Crystal	Space group	System	Method	Remark	Result
Mn8CoNi9Al18	C2/m	-	r2SCAN	-	max. atomic moment 2.94 Bohr magnetons; net magnetization 0.56 T; spin polarization ratio at the Fermi energy (absolute value) 3 %
Ti6C2O	P42/mnm, #136	-	r2SCAN	-	volume per atom 12.8 Å³/atom
VCrGeC	P-3m1	(10-10) surface	r2SCAN	-	workfunction 4.24 eV
Cu3AsTe4	P-43m	(110) surface, sites: 1	RPA, on RPBE's structures	-	hydrogen adsorption energy in the random phase approximation 0.09 eV
Cu8In7RhSe8S8(22-1) surface	C2, #5	-	r2SCAN	-	surface energy γ 0.49 J m⁻²
LiAlSe2	I-42d, #122	-	r²SCAN+rVV10	-	crystallographic density Dx 3.48 g/cm3; E_compound − E_competing phases -92 meV/atom; cohesive energy Ec 3.94 eV/atom
VMo4Si3(111) surface	I4/mcm, #140	-	r2SCAN	-	surface energy γ 2.66 J m⁻²
LiIr3	Imm2, #44	-	r2SCAN	-	transport spin polarisation Pt (negative for minority spin) 0.00 %; minimum plasma energy ħω_p over all directions 4.78 eV; intraband plasma frequency maximised over crystal directions 7.77 eV; ρ × λ 7.7 10⁻¹⁶ Ω m²; ρλ along the best axis 5.5 10⁻¹⁶ Ω m²; highest ρλ among the transport axes 11.0 10⁻¹⁶ Ω m²
Ca4As3	Pbam, #55	-	r²SCAN+rVV10	-	formation energy -1.38 eV/atom
Zr4CuP	P4/mcc	(201) surface	r2SCAN	-	workfunction 3.53 eV
BaSr3Ti4O12	Pmm2, #25	-	HSE06	-	volume per atom 12.1 Å³/atom
Sc3PTe3	P21/m, #11	-	r²SCAN+rVV10	-	crystallographic density Dx 5.03 g/cm3; E_compound − E_competing phases 62 meV/atom; cohesive energy Ec 4.84 eV/atom; D(EF) 0.17 per eV per atom
Mg2Sn2As3P	C2, #5	sodium in an interstitial position	r²SCAN+rVV10	may include the filling of a band	Eb of one added Na atom -0.76 eV; insertion voltage for a single Na atom -0.76 V
Ti2ReIn(001) surface	P4/mmm, #123	-	RPBE	-	hydrogen adsorption energy calculated with the RPBE functional -0.35 eV
Ag6SiO4(SO4)	I41/amd	-	r2SCAN	-	bulk modulus K 86 GPa
Zr2Fe3Ir	R-3m	-	r2SCAN	-	bulk modulus K 163 GPa